We ran r²SCAN on an intact O$_2$ molecule in the interstitial space of amorphous In–Ga–Zn oxide (In/Ga/Zn = 1/3/6) (charge 0, as a triplet O2 molecule, with O bonded to no metal, and O bonded to Zn at 2.43 Å) (remark: a learned potential made the glass) and found that its d(O–O) is 1.215 Å, its highest defect-mode frequency in the harmonic, fixed-host approximation is 1501 cm^-1 and its mean QTAIM charge of those O atoms is -0.07 e.

When oxygen interstitial (O_i) in amorphous Ga-Zn oxide with Ga:Zn = 1:1 (charge 0, as a peroxide ion, with O bonded to Zn at 1.99 Å, Ga at 2.01 Å, and O bonded to Ga at 1.89 Å) is calculated with r²SCAN (remark: a learned potential made the glass), the d(O–O) is 1.490 Å, the highest defect-mode frequency in the harmonic, fixed-host approximation is 882 cm^-1 and the mean QTAIM charge of those O atoms is -0.72 e.

We ran r²SCAN on oxygen interstitial (O_i) in amorphous In-Zn oxide with In:Zn = 1:1 (charge 0, as a peroxide ion, with O bonded to Zn at 2.04 Å, In at 2.21 Å, Zn at 2.27 Å, and O bonded to Zn at 2.07 Å, In at 2.17 Å, Zn at 2.28 Å) (remark: a learned potential made the glass) and found that its d(O–O) is 1.484 Å, its highest defect-mode frequency in the harmonic, fixed-host approximation is 870 cm^-1 and its mean QTAIM charge of those O atoms is -0.70 e.

When oxygen interstitial (O_i) in amorphous Ga-Zn oxide with Ga:Zn = 5:1 (charge 0, as a peroxide ion, with O bonded to Ga at 1.88 Å, Zn at 2.33 Å, and O bonded to Ga at 1.96 Å, Zn at 2.05 Å) is calculated with r²SCAN (remark: a learned potential made the glass), the d(O–O) is 1.486 Å, the highest defect-mode frequency in the harmonic, fixed-host approximation is 893 cm^-1 and the mean QTAIM charge of those O atoms is -0.72 e.

When an interstitial O2 molecule in amorphous In-Ga oxide (In:Ga = 1:2) (charge -2, as a peroxide ion, with O bonded to Ga at 1.95 Å, Ga at 2.01 Å, and O bonded to Ga at 2.07 Å, In at 2.41 Å) is calculated with r²SCAN (remark: a learned potential made the glass), the d(O–O) is 1.484 Å, the highest defect-mode frequency in the harmonic, fixed-host approximation is 858 cm^-1 and the mean QTAIM charge of those O atoms is -0.72 e.

We ran r²SCAN on an O-O dimer formed by self-trapped holes (peroxide, defect charge +2) in an amorphous oxide with cation ratio In:Ga:Zn = 3:2:1 (charge +2, as a peroxide ion, with O bonded to In at 2.17 Å, In at 2.18 Å, and O bonded to In at 2.29 Å, In at 2.39 Å, In at 2.50 Å) (remark: a learned potential made the glass) and found that its d(O–O) is 1.492 Å, its highest defect-mode frequency in the harmonic, fixed-host approximation is 833 cm^-1 and its mean QTAIM charge of those O atoms is -0.71 e.

When a-InGaZnO$_4$ (cooled at 3 K/ps) with interstitial O (charge 0, as a peroxide ion, with O bonded to In at 2.19 Å, In at 2.22 Å, Zn at 2.26 Å, and O bonded to Ga at 2.10 Å, Zn at 2.11 Å) is calculated with r²SCAN (remark: a learned potential made the glass), the d(O–O) is 1.492 Å, the highest defect-mode frequency in the harmonic, fixed-host approximation is 823 cm^-1 and the mean QTAIM charge of those O atoms is -0.72 e.

We ran r²SCAN on interstitial O in amorphous In-Ga-Zn oxide (In:Ga:Zn = 2:1:2) (charge 0, as a peroxide ion, with O bonded to Zn at 2.00 Å, In at 2.14 Å, and O bonded to Zn at 1.93 Å, In at 2.27 Å) (remark: a learned potential made the glass) and found that its d(O–O) is 1.479 Å, its highest defect-mode frequency in the harmonic, fixed-host approximation is 886 cm^-1 and its mean QTAIM charge of those O atoms is -0.70 e.

When an interstitial O2 molecule in amorphous In-Ga oxide (In:Ga = 1:1) (charge -1, as a superoxide ion, with O bonded to In at 2.28 Å, In at 2.44 Å, and O bonded to In at 2.24 Å) is calculated with r²SCAN (remark: a learned potential made the glass), the d(O–O) is 1.323 Å, the highest defect-mode frequency in the harmonic, fixed-host approximation is 1174 cm^-1 and the mean QTAIM charge of those O atoms is -0.39 e.

We ran r²SCAN on oxygen interstitial (O_i) in amorphous In-Zn oxide with In:Zn = 2:1 (charge 0, as a peroxide ion, with O bonded to Zn at 1.96 Å, In at 2.20 Å, In at 2.56 Å, and O bonded to Zn at 2.03 Å, In at 2.23 Å) (remark: a learned potential made the glass) and found that its d(O–O) is 1.491 Å, its highest defect-mode frequency in the harmonic, fixed-host approximation is 852 cm^-1 and its mean QTAIM charge of those O atoms is -0.71 e.

When an intact O$_2$ molecule in the interstitial space of amorphous In–Ga–Zn oxide (In/Ga/Zn = 5/1/6) (charge -2, as a peroxide ion, with O bonded to Zn at 2.01 Å, In at 2.16 Å, Zn at 2.38 Å, and O bonded to Zn at 1.94 Å, Zn at 1.99 Å) is calculated with r²SCAN (remark: a learned potential made the glass), the d(O–O) is 1.478 Å, the highest defect-mode frequency in the harmonic, fixed-host approximation is 882 cm^-1 and the mean QTAIM charge of those O atoms is -0.71 e.

We ran r²SCAN on O interstitial in amorphous In$_2$O$_3$ (charge 0, as a peroxide ion, with O bonded to In at 2.18 Å, In at 2.49 Å, In at 2.54 Å, and O bonded to In at 2.11 Å, In at 2.36 Å, In at 2.45 Å) (remark: a learned potential made the glass) and found that its d(O–O) is 1.512 Å, its highest defect-mode frequency in the harmonic, fixed-host approximation is 821 cm^-1 and its mean QTAIM charge of those O atoms is -0.72 e.

When an interstitial O2 molecule in amorphous In-Ga oxide (In:Ga = 1:5) (charge -1, as a superoxide ion, with O bonded to no metal, and O bonded to Ga at 2.06 Å, In at 2.29 Å) is calculated with r²SCAN (remark: a learned potential made the glass), the d(O–O) is 1.324 Å, the highest defect-mode frequency in the harmonic, fixed-host approximation is 1160 cm^-1 and the mean QTAIM charge of those O atoms is -0.39 e.

We ran r²SCAN on an interstitially incorporated O$_2$ molecule in amorphous indium-zinc oxide (In:Zn molar ratio of 1:5) (charge -1, as a superoxide ion, with O bonded to Zn at 2.04 Å, Zn at 2.27 Å, and O bonded to Zn at 2.16 Å, Zn at 2.42 Å) (remark: a learned potential made the glass) and found that its d(O–O) is 1.330 Å, its highest defect-mode frequency in the harmonic, fixed-host approximation is 1138 cm^-1 and its mean QTAIM charge of those O atoms is -0.42 e.

We ran r²SCAN on an interstitial O2 molecule in amorphous In-Ga-Zn oxide (In:Ga:Zn = 1:1:2) (charge -2, as a peroxide ion, with O bonded to Ga at 2.13 Å, In at 2.26 Å, and O bonded to Zn at 2.07 Å, In at 2.19 Å, Zn at 2.24 Å) (remark: a learned potential made the glass) and found that its d(O–O) is 1.481 Å, its highest defect-mode frequency in the harmonic, fixed-host approximation is 875 cm^-1 and its mean QTAIM charge of those O atoms is -0.71 e.

We ran r²SCAN on an interstitial O2 molecule in amorphous In-Ga-Zn oxide (In:Ga:Zn = 4:2:3) (charge 0, as a triplet O2 molecule, with O bonded to no metal, and O bonded to In at 2.58 Å) (remark: a learned potential made the glass) and found that its d(O–O) is 1.215 Å, its highest defect-mode frequency in the harmonic, fixed-host approximation is 1484 cm^-1 and its mean QTAIM charge of those O atoms is -0.09 e.

When an interstitial O2 molecule in amorphous In-Ga-Zn oxide (In:Ga:Zn = 4:1:1) (charge 0, as a triplet O2 molecule, with O bonded to no metal, and O bonded to no metal) is calculated with r²SCAN (remark: a learned potential made the glass), the d(O–O) is 1.206 Å, the highest defect-mode frequency in the harmonic, fixed-host approximation is 1560 cm^-1 and the mean QTAIM charge of those O atoms is -0.06 e.

We ran r²SCAN on oxygen interstitial (O_i) in amorphous Ga-Zn oxide with Ga:Zn = 2:1 (charge 0, as a peroxide ion, with O bonded to Ga at 1.86 Å, Ga at 1.92 Å, and O bonded to Ga at 2.04 Å, Zn at 2.11 Å) (remark: a learned potential made the glass) and found that its d(O–O) is 1.480 Å, its highest defect-mode frequency in the harmonic, fixed-host approximation is 863 cm^-1 and its mean QTAIM charge of those O atoms is -0.72 e.

We ran r²SCAN on O_i defect in amorphous In-Ga-Zn oxide, cation ratio In:Ga:Zn = 2:1:3 (charge 0, as a peroxide ion, with O bonded to In at 2.15 Å, In at 2.27 Å, and O bonded to Zn at 1.93 Å, Zn at 2.07 Å) (remark: a learned potential made the glass) and found that its d(O–O) is 1.485 Å, its highest defect-mode frequency in the harmonic, fixed-host approximation is 876 cm^-1 and its mean QTAIM charge of those O atoms is -0.70 e.

We ran r²SCAN on an intact O$_2$ molecule in the interstitial space of amorphous In–Ga–Zn oxide (In/Ga/Zn = 10/1/1) (charge -2, as a peroxide ion, with O bonded to In at 2.18 Å, In at 2.18 Å, Zn at 2.31 Å, and O bonded to Zn at 1.98 Å, In at 2.08 Å) (remark: a learned potential made the glass; in a larger cell the conduction band may take its electrons) and found that its d(O–O) is 1.456 Å, its highest defect-mode frequency in the harmonic, fixed-host approximation is 909 cm^-1 and its mean QTAIM charge of those O atoms is -0.69 e.

When holes self-trapped as a peroxide in the +2 charge state in amorphous gallium zinc oxide (Ga:Zn atomic ratio 1:5) (charge +2, as a peroxide ion, with O bonded to Zn at 2.07 Å, Zn at 2.11 Å, Zn at 2.14 Å, and O bonded to Zn at 2.00 Å, Zn at 2.12 Å) is calculated with r²SCAN (remark: a learned potential made the glass; the holes would rather be in the valence band), the d(O–O) is 1.517 Å, the highest defect-mode frequency in the harmonic, fixed-host approximation is 773 cm^-1 and the mean QTAIM charge of those O atoms is -0.70 e.

We ran r²SCAN on an intact O$_2$ molecule in the interstitial space of amorphous In–Ga–Zn oxide (In/Ga/Zn = 1/4/1) (charge -2, as a peroxide ion, with O bonded to Ga at 1.87 Å, and O bonded to Ga at 1.86 Å) (remark: a learned potential made the glass) and found that its d(O–O) is 1.479 Å, its highest defect-mode frequency in the harmonic, fixed-host approximation is 896 cm^-1 and its mean QTAIM charge of those O atoms is -0.69 e.